Computed values

We ran BLYP on Sn2CN4 [Aea2] (-1.2% uniaxial strain along [001]) and found that its atomic volume is 19.8 Å³/atom.